DFT results

DFT-r2SCAN gives Sn_Si in rhodium silicide (RhSi) [Pnma] (chemical potentials bounded by the elemental phases or spontaneous vacancy formation, competing compounds not considered) (remark: not checked against measurements) a defect formation energy of dissolved Sn, Rh-rich chemical potentials, bulk Sn reference of -0.31 eV and a defect formation energy of dissolved Sn, Si-rich chemical potentials, bulk Sn reference of 1.38 eV.

DD-PBE0 on r2SCAN geometries predicts that iridium interstitial in amorphous Sc2O3 (charge state -1, EF at midgap, averaged over the lowest-energy site of each cell) (remark: not checked against measurements; a learned potential made the glass) has a solution energy relative to a free Ir atom of -2.36 eV.

PBEsol on r2SCAN geometries gives aluminum interstitial in amorphous GeSe (charge state +2, EF at midgap, averaged over the lowest-energy site of each cell) (remark: not checked against measurements; a learned potential made the glass; charge or spin leaves the guest in some cells) a dissolution energy relative to bulk Al of -0.36 eV and a solution energy relative to a free Al atom of -4.17 eV.

optB86b-vdW on r2SCAN geometries predicts that Os_Si in ruthenium monosilicide (RuSi) [Pm-3m] (remark: not checked against measurements; may not be converged with the cell's size) has a solution energy of Os relative to bulk Os and bulk Si of 3.97 eV.

DFT-r2SCAN predicts that Zn on Hf's site in HfB2 [P6/mmm] (rich limits set by the pure elements or spontaneous vacancies, ignoring other compounds) (remark: not checked against measurements; may not be converged with the cell's size) has a defect formation energy of dissolved Zn, Hf-rich chemical potentials, bulk Zn reference of 4.63 eV and a defect formation energy of dissolved Zn, B-rich chemical potentials, bulk Zn reference of 1.42 eV.

optB86b-vdW on r2SCAN geometries predicts that Ga on B's site in TiB2 [P6/mmm] (remark: not checked against measurements; may not be converged with the cell's size) has a solution energy of Ga relative to bulk Ga and bulk B of 4.14 eV.

DFT-r2SCAN predicts that an extra Ir atom in amorphous GeO2 (charge 0, mean over cells' lowest sites) (remark: not checked against measurements; a learned potential made the glass) has a dissolution energy relative to bulk Ir of 2.88 eV and a solution energy relative to a free Ir atom of -4.22 eV.

RPBE on r2SCAN geometries predicts that Cd_Au in purple plague (AuAl2) [Fm-3m] (chemical potentials bounded by the elemental phases or spontaneous vacancy formation, competing compounds not considered) (remark: not checked against measurements) has a defect formation energy of dissolved Cd, Au-rich chemical potentials, bulk Cd reference of 2.22 eV and a defect formation energy of dissolved Cd, Al-rich chemical potentials, bulk Cd reference of 0.96 eV.

DD-PBE0 on r2SCAN geometries gives an interstitial Ti solute atom in hydrogen-containing amorphous silicon nitride (SiN:H, 20% H) (defect charge 0, energetically preferred site of each cell, arithmetic mean over cells) (remark: not checked against measurements; the glass is a bond-switching model; this method may prefer other sites) a solution energy relative to a free Ti atom of -4.77 eV.

r2SCAN+rVV10 on rescaled r2SCAN geometries gives the V_Si–Br complex in titanium disilicide (TiSi2) [Cmcm] (energetically preferred Si site, Br adjacent to 4 Ti and 8 Si, includes forming the vacancy, Br2 gas as the bromine source, removed atom going to pure silicon) (remark: not checked against measurements) an E_sol (no ZPE) of 2.94 eV and a solution energy E_sol with r²SCAN ZPE of 2.96 eV.

RPBE on r2SCAN geometries gives Sb_Ru in ruthenium aluminide (RuAl) [Pm-3m] (chemical potentials bounded by the elemental phases or spontaneous vacancy formation, competing compounds not considered) (remark: not checked against measurements; may not be converged with the cell's size) a defect formation energy of dissolved Sb, Ru-rich chemical potentials, bulk Sb reference of 1.62 eV and a defect formation energy of dissolved Sb, Al-rich chemical potentials, bulk Sb reference of 0.35 eV.

optB86b-vdW on r2SCAN geometries predicts that Na on Ir's site in IrAl [Pm-3m] (remark: not checked against measurements) has a solution energy of Na relative to bulk Na and bulk Ir of 2.63 eV.